The (110) surface plane of V-Rh-Ni-Zn compound VRhNiZn (P4mm, #99) (3.8 Å thick film) was studied in DFT-r2SCAN, where its average DOS within approximately ±0.2 eV of the Fermi level equals 0.926 states/eV per atom.